Q: What does HSE06 give for an N DB with three Ga back bonds near the Al2O3/(0001) GaN interface (1.1 Å into the GaN from interface 2, the N face, (000-1), of GaN against Al2O3, total charge 0, reaction: among the atoms of N• + H2, a step that breaks N-H and forms N-H) (remark: one path at one site in one model; the dangling bond's spin starts on another atom; not checked against measurements)?
A: The energy of the initial state relative to the neutral dangling bond alone and H2 in the gas is 0.27 eV, the energy of the final state relative to the neutral dangling bond alone and H2 in the gas is 0.27 eV and the reaction energy from separated reactants to separated products is -0.29 eV.

Q: What does rev-vdW-DF2 give for the (100) surface of Mo5Si3 (I4/mcm) (outer planes as cut: Mo2/Si2/Mo2/Mo2Si2 at depths of 0.0/0.6/1.4/2.2 Å, axes: 9.7 × 9.7 × 4.9 Å) (remark: not checked against measurements)?
A: The work function is 4.75 eV.

Task: estimate the PBEsol result for Mg/Zr co-substituted wurtzite AlN with cation-site fractions of 4.17% Mg and 4.17% Zr (stress-free, one quasi-random Al44Mg2Zr2N48 cell, uniform polarization reversal through the layered hexagonal structure) (remark: not checked against measurements).
Answer: switching barrier 158.0 meV per formula unit, energy of the reversed state relative to the start, with the dopants left in place 2.3 meV per formula unit and spontaneous polarization (half the charge switched along c) 128.9 μC/cm²

Q: What does HSE06 give for Mo at the B position (MoB) in hexagonal BN (with the pure elements as reservoirs) (remark: a hybrid suits this metal reservoir poorly; not checked against measurements)?
A: The formation energy with Fermi level in mid gap is 6.97 eV, the most stable charge with Fermi level in mid gap is 1 e, the formation energy with Fermi level at valence band top (charge +2) is 3.80 eV, the formation energy with Fermi level at valence band top (charge +1) is 4.21 eV, the formation energy with Fermi level at valence band top (charge 0) is 7.13 eV and the formation energy with Fermi level at valence band top (charge -1) is 10.98 eV.

Q: What does r2SCAN ΔSCF on r2SCAN+rVV10 geometries give for an O atom (in Cl2MoO2; bonded to Mo, and to Si of the surface) of reacted MoO2Cl2 (inserted into a surface Si-Si bond) on Si(100)-2×1 surface saturated with H–Si–Si–OH dimers, all oriented the same way within a row (coverage 0.85 per nm²) (remark: not checked against measurements; other products may be lower; less sure, as electrons probably drifted into a level that the hole pulls down)?
A: The core-level O 1s binding-energy shift (relative to O bonded to Mo in gaseous MoO2Cl2) is -2.79 eV and the final-state (screening) part of the O 1s shift (relative to O bonded to Mo in gaseous MoO2Cl2) is -2.23 eV.

Task: estimate the harmonic transition-state theory on r2SCAN+rVV10//rev-vdW-DF2 result for the reaction CHF2* → CF2* + H* on Rh(111) (remark: the same calculation in rev-vdW-DF2 missed its lab check on barriers; the slab's lower magnetic state isn't used).
Answer: log10 of the forward rate constant in s⁻¹ (200 °C) 10.0, log10 of the forward rate constant in s⁻¹ (300 °C) 10.3, log10 of the forward rate constant in s⁻¹ (400 °C) 10.6 and log10 of the backward rate constant in s⁻¹ (300 °C, per site at unit coverages) 5.6

Q: What does PBEsol (partly with r2SCAN force constants) + T-matrix and Boltzmann transport give for Zn on In's site in wurtzite InN (P63mc) (charge -1, no free-carrier scattering, averaged over directions) (remark: the same calculation in r2SCAN missed its lab check on dopants that give free carriers; the defect's scattering is probably a little low; the host's gap nearly or wholly closes in this functional)?
A: The threshold defect concentration (lowering the lattice thermal conductivity at 300 K by 10%) is 2.7e+19 cm⁻³ and the threshold defect concentration (lowering the lattice thermal conductivity at 300 K by 50%) is 4.1e+20 cm⁻³.

Q: What does RPBE//rev-vdW-DF2 give for (CH3)3CNH2 adsorbed on the (0001) face of ruthenium with an existing adlayer of 1.9 EtCp/nm² (1.59 nm² cell) (remark: the same calculation in rev-vdW-DF2 missed its lab check on clean surfaces)?
A: The adsorption energy (negative if bound) is 0.13 eV.

Q: What does r2SCAN give for a stack of orthorhombic Hf0.5Zr0.5O2 between TiN(111) electrodes with 5.6 more O per nm² (interface 2) (remark: one small model of the interface; the same calculation in HSE06 failed its lab check on electron barriers)?
A: The hole barrier from the Fermi level to the oxide's VBM is 3.71 eV.

Task: estimate the optB88-vdW//rev-vdW-DF2 result for SiF(CH3)3 adsorbed on Ir(111) (remark: the same calculation in rev-vdW-DF2 missed its lab check on binding energies).
Answer: harmonic free energy of adsorption at 10 Pa (200 °C) 0.56 eV, harmonic free energy of adsorption at 10 Pa (300 °C) 0.78 eV and harmonic free energy of adsorption at 10 Pa (400 °C) 1.00 eV

Q: What does r2SCAN+rVV10 give for Ta(NMe2)5 adsorbed on TiN(111), with a full layer of O in the places of the next N (coverage 0.68 per nm², intact) (remark: not checked against measurements; partly dissociated, with a bond stretched by over 18%; an idealized termination; a bond of the surface opens)?
A: The adsorption energy (negative if bound) is -1.89 eV.

Q: What does r2SCAN on r2SCAN+rVV10 geometries give for an Al atom (bonded to 2 C and Cl, and to O of the surface) of intact adsorbed AlMe2Cl on amorphous SiO2 with 4.1 OH per nm² (coverage 0.69 per nm²) (remark: one small patch, and a learned potential made the glass; the surface is metastable, as it has a lower form)?
A: The Bader charge of Al (ground state) is 2.33 e, the Bader charge of Al (with the core hole, counting its charge) is 2.46 e and the adsorbate's gain of Bader electrons with the core hole (which overstates the charge transfer) is 0.12.

Task: estimate the r2SCAN ΔSCF on r2SCAN+rVV10 geometries result for a C atom (in C4H10Ga; bonded to 2 H, C and Ga; C-C 1.53 Å, C-Ga 1.99 Å) of reacted GaEt3 (split into C4H10Ga (on O) and C2H5 (on Ga)) on bare non-crystalline InGaZnO4 (coverage 0.86 per nm²) (remark: not checked against measurements; one small patch, and a learned potential made the glass; other products may be lower).
Answer: core-level C 1s binding-energy shift (relative to C bonded to 2 H, C and Ga in gaseous GaEt3) -0.17 eV, initial-state part of the C 1s shift (relative to C bonded to 2 H, C and Ga in gaseous GaEt3) 1.13 eV and final-state (screening) part of the C 1s shift (relative to C bonded to 2 H, C and Ga in gaseous GaEt3) -1.30 eV

Q: What does LDA give for anatase TiO2:Sr,H (1 Sr replacing Ti, 2 interstitial H, 16-formula-unit cell) (lowest arrangement found, stress-free, space group C2, the ideal anatase cell's axes a ≤ b) (remark: not checked against measurements)?
A: The lattice constant a is 3.726 Å, the lattice constant b is 3.726 Å, the lattice constant c is 10.007 Å, the volume per formula unit is 34.73 Å³ and the largest deviation of a cell angle from 90° is 0.3 degrees.

Q: What does CCSD(T)//ωB97X-D3(BJ) give for gaseous GaMe2Et (name: ethyldimethylgallium) (remark: not checked against measurements; the ion is at best metastable)?
A: The adiabatic electron affinity is -0.09 eV and the anion vertical detachment energy is 0.67 eV.

Q: What does HSE06 ΔSCF on r2SCAN geometries give for a vacancy–Sn defect pair (VO–SnZn) in ZnO (charge +2, atom: Sn with 3 O at 2.06 to 2.07 Å, part of the defect) (remark: such values missed their lab check, which had only other elements)?
A: The core-level Sn 3d binding-energy shift (relative to Sn on Zn's site at charge +2) is -1.01 eV.

Task: estimate the ωB97M-V//r2SCAN+rVV10 result for (cyclopentadienyl)trimethoxohafnium adsorbed on AlN(0001) with 3/4 ML NH2 and 1/4 ML NH3 on the top-layer Al atoms (1.00 nm² cell) (remark: not checked against measurements; the polar slab has an unscreened field).
Answer: molecular adsorption energy (negative if bound) -0.88 eV

Task: estimate the r2SCAN ΔSCF result for a Zn atom (with a share of the trapped electrons; neighbours O at 1.96 and 2.01 Å; nearest metal Zn at 2.53 Å; 1.6 Å from the defect) at an O vacancy (charge 0; the missing O was bonded to 4 Zn; nearest metals Zn at 1.5 Å, Zn at 1.6 Å, Zn at 2.3 Å, Zn at 2.4 Å and Zn at 3.6 Å) in amorphous Ga-Zn mixed oxide with a molar Ga-to-Zn ratio of 1:5 (remark: not checked against measurements; a learned potential made the glass).
Answer: core-level Zn 2p binding-energy shift (relative to its element's mean in the defect-free film) 0.64 eV

Task: estimate the rev-vdW-DF2 result for Ni/Si-terminated NiSi(111) with one Ni atom 4.0 Å below the surface replaced by In (axes b < a < c) (remark: metastable, as a structure with a displaced host atom lies over 1 eV lower).
Answer: height of In above the clean surface's top atoms -3.84 Å, displacement of In from the lattice site 0.14 Å, distance from In to the nearest Si 2.55 Å, distance from In to the nearest Ni 2.65 Å, Bader charge of In 0.28 e and largest displacement of a host atom 0.37 Å

Task: estimate the r2SCAN+rVV10 result for polar Pca2₁ Hf0.5Zr0.5O2 containing Y on 6.25% of cation sites together with compensating O-site vacancies on 1.56% of O sites ((111) film at -3% biaxial strain, one quasi-random Hf15Zr15Y2O63 cell).
Answer: effective coordination number of O 3.4 and mean bond length of O 2.118 Å

Q: What does HSE06+D3(BJ)//r2SCAN+rVV10 give for a single Cu_ad on clean Al2O3(0001) (α phase) (remark: the same calculation in r2SCAN+rVV10 missed its lab check on metal adatoms)?
A: The adsorption energy from the free atom (negative if bound) is -1.068 eV.

Q: What does CCSD(T)//ωB97X-D3(BJ) give for the gas-phase dissociative ionization e⁻ + BMe2(NH2) → BMe2 + NH2⁺ + 2 e⁻ (remark: not checked against measurements)?
A: The thermochemical threshold energy at 0 K is 16.93 eV.

Task: estimate the HSE06 on r2SCAN geometries result for an O atom (neighbours Ga at 1.91 Å (which has 4 O), In at 2.12 Å (5 O), In at 2.19 Å (5 O); H at 2.20 Å; 2.2 Å from the defect) at interstitial H (charge 0; as H on metal; nearest metals Zn at 1.7 Å, In at 2.2 Å, In at 2.8 Å, In at 3.0 Å and Ga at 3.2 Å) in amorphous InGaZnO_x (In/Ga/Zn molar ratio 10/1/1) (remark: a learned potential made the glass; the structure isn't a minimum in HSE06; this form is never the stable one in HSE06).
Answer: net s spin on the atom (in its PAW sphere) 0.007 electrons and net p spin on the atom (in its PAW sphere) 0.132 electrons

Task: estimate the PBEsol result for polar Pca2₁ ZrO2 containing Sc on 6.25% of cation sites together with compensating O-site vacancies on 1.56% of O sites ((111) film at -1% biaxial strain, one quasi-random Zr30Sc2O63 cell, single domain, axis 1 the long one and 3 along the polarization as counted from fluorite) (remark: not checked against measurements).
Answer: piezoelectric constant d33,f of a clamped film (along its normal) -2.11 pm/V

Task: estimate the scalar-relativistic r2SCAN result for an isolated pair of neutral He and Ta atoms (lowest electronic state found, positive if the Ta end is positive).
Answer: dipole moment (0.1 Å apart) 0.35 D, dipole moment (0.125 Å apart) 0.36 D, dipole moment (0.15 Å apart) 0.31 D, dipole moment (0.2 Å apart) 0.25 D, dipole moment (0.25 Å apart) 0.27 D and dipole moment (0.3 Å apart) 0.30 D

Task: estimate the scalar-relativistic Hartree-Fock result for an isolated pair of neutral Cs and Hg atoms (lowest electronic state found, relative to the separate atoms) (remark: not checked against measurements).
Answer: interaction energy (1.5 Å apart) 51.44 eV, interaction energy (1.6 Å apart) 36.40 eV, interaction energy (1.8 Å apart) 19.16 eV, interaction energy (2 Å apart) 10.79 eV, interaction energy (2.2 Å apart) 6.426 eV and interaction energy (2.4 Å apart) 3.994 eV

Q: What does r2SCAN ΔSCF give for interstitial F (F_i) in GaN (charge +1, atom: N with 1 F at 1.52 Å and 3 Ga at 1.96 to 2.00 Å, 1.5 Å from the defect) (remark: such values missed their lab check; less sure, as charge may have moved towards the hole)?
A: The core-level N 1s binding-energy shift (relative to the perfect crystal) is 2.54 eV and the final-state (screening) part of the N 1s shift (relative to the perfect crystal) is -0.11 eV.

Task: estimate the r2SCAN result for polar orthorhombic (Pca21) HfO2 with Y on 3.12% of the cation sites and Nb on 3.12% of the cation sites (stress-free, one quasi-random Hf30YNbO64 cell).
Answer: mean static permittivity (at fixed strain) 22.3, static permittivity along the long axis a (at fixed strain) 19.7, static permittivity along b (at fixed strain) 24.4 and static permittivity along the polar axis c (at fixed strain) 22.8

Task: estimate the HSE06 result for P21/c ZrO2 with 6.25% of the cations replaced by Si (stress-free, one quasi-random Zr30Si2O64 cell).
Answer: mean static permittivity (at fixed strain) 18.4, lowest principal static permittivity (at fixed strain) 16.0, middle principal static permittivity (at fixed strain) 18.8 and highest principal static permittivity (at fixed strain) 20.6

Task: estimate the RPBE on r2SCAN geometries result for Cu_Ni substitutional defect in amorphous Zr61Ni39 (mean over sites) (remark: not checked against measurements; a learned potential made the glass; only 2 sites gave a value; sites were chosen for an easy hop of the host's atom).
Answer: binding energy to a neighbouring Ni vacancy (positive if they attract) -0.08 eV and barrier to hop into a neighbouring Ni vacancy 0.08 eV

Task: estimate the PBEsol + Boltzmann transport with electron-phonon scattering result for ordered Mg0.5Hg0.5 (Pm-3m, no. 221) (remark: the same calculation in r2SCAN missed its lab check; the phonons aren't converged).
Answer: phonon-limited resistivity at 295 K 6.05 μΩ cm and electron mean free path at 295 K, as ρλ over the phonon-limited resistivity 12.9 nm

Task: estimate the HSE06 on r2SCAN geometries result for an extra Cd atom in amorphous SiO2 (Fermi level at mid-gap) (remark: not checked against measurements; a learned potential made the glass; no lower charge was tried).
Answer: most stable charge state 0.00 e